FePd3 (P63/mmc) by DFT (r2SCAN) → elastic constant (C11) 259 GPa, elastic constant (C12) 150 GPa, elastic constant (C13) 137 GPa, elastic constant (C33) 302 GPa, elastic constant (C44) 34.3 GPa
Ca2YSnO (P4/mmm, tetragonal) by DFT (r2SCAN) → reflectance (450 nm) 40 %, reflectance (550 nm) 33 %, reflectance (633 nm) 26 %, reflectance (650 nm) 27 %
Ba2PdAg3Bi4 (P-4m2, tetragonal) by r2SCAN+rVV10 → resistivity times mean free path along worst axis 45.3 ×10⁻¹⁶ Ω m²
Ta5Co4P4 (I4/m, tetragonal) by DFT (r2SCAN) → volume 13 Å³/atom
PtI2Cl2 (Cmmm) by r2SCAN+rVV10 → bulk over shear modulus 1.87, longitudinal sound speed 2.74 km/s, transverse sound speed 1.53 km/s, mean sound speed 1.70 km/s, Debye temperature 167 K, minimum lattice thermal conductivity 0.35 W/(m K)
Y4Ir7Ge6 (Im-3m, cubic) by DFT (r2SCAN) → reflectance (450 nm) 50 %, reflectance (550 nm) 52 %, reflectance (633 nm) 48 %, reflectance (650 nm) 48 %
Ti3In3Al2 (P-62m, hexagonal) by DFT (r2SCAN) → electrons per atom (filled shells, Al 3p) 2.3, band centre from the Fermi level (filled shells, Al 3p) -3.30 eV
Rh3Ge2 (P-3m1, trigonal) by DFT (r2SCAN) → bulk modulus 193 GPa